At the rev-vdW-DF2 level, the reaction Al(CH3)2ClF* → Al(CH3)2F* + Cl* on Al-terminated RuAl(100) shows a Al-Cl distance in the transition state (breaking bond) of 3.30 Å, a magnitude of the transition state's imaginary frequency (rigid slab) of 29 cm-1, a net Bader charge on the adsorbate in the transition state of -1.19 e and a zero-point correction to the forward barrier of -0.01 eV.

At the rev-vdW-DF2 level, AlH3Cl(ads) → AlH3(ads) + Cl(ads) on Al3Sc(111) with mixed Al/Sc termination shows a Al-Cl distance in the transition state (breaking bond) of 2.39 Å, a magnitude of the transition state's imaginary frequency (rigid slab) of 79 cm-1, a net Bader charge on the adsorbate in the transition state of -1.04 e and a zero-point correction to the forward barrier of -0.01 eV.

According to rev-vdW-DF2, the reaction Al(dmap)Cl2* → Al(dmap)Cl* + Cl* on Al-terminated θ-CuAl2(001) (dmap: 1-dimethylamino-2-propoxide) has a Al-Cl distance in the transition state (breaking bond) of 4.19 Å, a magnitude of the transition state's imaginary frequency (rigid slab) of 45 cm-1, a net Bader charge on the adsorbate in the transition state of -1.39 e and a zero-point correction to the forward barrier of -0.01 eV.

At the rev-vdW-DF2 level, chlorine transfer from adsorbed Al(CH3CH(CH2)CH3)Cl to the Al/Co-terminated CoAl(110) surface leaving adsorbed Al(CH3CH(CH2)CH3) shows a Al-Cl distance in the transition state (breaking bond) of 2.59 Å, a magnitude of the transition state's imaginary frequency (rigid slab) of 55 cm-1, a net Bader charge on the adsorbate in the transition state of 0.31 e and a zero-point correction to the forward barrier of 0.01 eV.

According to rev-vdW-DF2, AlCl* + * → Al* + Cl* on Cu(111), with * a surface site has a Al-Cl distance in the transition state (breaking bond) of 3.06 Å, a magnitude of the transition state's imaginary frequency (rigid slab) of 26 cm-1, a net Bader charge on the adsorbate in the transition state of 0.25 e and a zero-point correction to the forward barrier of -0.03 eV.

According to rev-vdW-DF2, the reaction AlClI2* → AlI2* + Cl* on Al-terminated Al3Ti(110) has a Al-Cl distance in the transition state (breaking bond) of 3.13 Å, a magnitude of the transition state's imaginary frequency (rigid slab) of 64 cm-1, a net Bader charge on the adsorbate in the transition state of -1.44 e and a zero-point correction to the forward barrier of -0.01 eV.

According to rev-vdW-DF2, AlClI(ads) → AlI(ads) + Cl(ads) on IrAl(110) with mixed Al/Ir termination has a Al-Cl distance in the transition state (breaking bond) of 3.17 Å, a magnitude of the transition state's imaginary frequency (rigid slab) of 29 cm-1, a net Bader charge on the adsorbate in the transition state of 0.48 e and a zero-point correction to the forward barrier of -0.01 eV.

According to rev-vdW-DF2, Al(CH3)2Cl2(ads) → Al(CH3)2Cl(ads) + Cl(ads) on NiAl(110) with mixed Al/Ni termination has a Al-Cl distance in the transition state (breaking bond) of 2.47 Å, a magnitude of the transition state's imaginary frequency (rigid slab) of 64 cm-1, a net Bader charge on the adsorbate in the transition state of -0.91 e and a zero-point correction to the forward barrier of -0.01 eV.

According to rev-vdW-DF2, AlCl* + * → Al* + Cl* on Mo(111), with * a surface site has a Al-Cl distance in the transition state (breaking bond) of 3.05 Å, a magnitude of the transition state's imaginary frequency (rigid slab) of 44 cm-1, a net Bader charge on the adsorbate in the transition state of -0.07 e and a zero-point correction to the forward barrier of -0.01 eV.

At the rev-vdW-DF2 level, AlCl3* -> AlCl2* + Cl* on γ-TiAl(110) with Al termination shows a Al-Cl distance in the transition state (breaking bond) of 3.12 Å, a magnitude of the transition state's imaginary frequency (rigid slab) of 69 cm-1, a net Bader charge on the adsorbate in the transition state of -1.55 e and a zero-point correction to the forward barrier of -0.01 eV.

At the rev-vdW-DF2 level, Cl atom transfer from adsorbed AlBrCl2 to the Al-terminated Al3Ta(110) surface, leaving AlBrCl* shows a Al-Cl distance in the transition state (breaking bond) of 5.19 Å, a magnitude of the transition state's imaginary frequency (rigid slab) of 20 cm-1, a net Bader charge on the adsorbate in the transition state of -1.23 e and a zero-point correction to the forward barrier of -0.01 eV.

At the rev-vdW-DF2 level, the reaction AlCpCl2* → AlCpCl* + Cl* on Al/Rh-terminated RhAl(110) shows a Al-Cl distance in the transition state (breaking bond) of 2.67 Å, a magnitude of the transition state's imaginary frequency (rigid slab) of 70 cm-1, a net Bader charge on the adsorbate in the transition state of -0.36 e and a zero-point correction to the forward barrier of -0.01 eV.

At the rev-vdW-DF2 level, the reaction Al(CH3)3Cl* → Al(CH3)3* + Cl* on Rh(211) (remark: the saddle is mainly another motion than the bond's breaking; further bonds break past the saddle) shows a Al-Cl distance in the transition state (breaking bond) of 2.60 Å, a magnitude of the transition state's imaginary frequency (rigid slab) of 146 cm-1, a net Bader charge on the adsorbate in the transition state of -0.41 e and a zero-point correction to the forward barrier of -0.02 eV.

According to rev-vdW-DF2, the dissociation of adsorbed AlH3Cl into adsorbed AlH3 and Cl on Ir(111) (remark: the barrier may be far too high, as the path may not begin at the reactant's lowest pose) has a Al-Cl distance in the transition state (breaking bond) of 3.03 Å, a magnitude of the transition state's imaginary frequency (rigid slab) of 89 cm-1, a net Bader charge on the adsorbate in the transition state of 0.65 e and a zero-point correction to the forward barrier of -0.02 eV.